When HfZr3O8 (space group Pmm2) (+3% biaxial strain in the (001) plane) is calculated with PBE, the volume is 12 Å³/atom.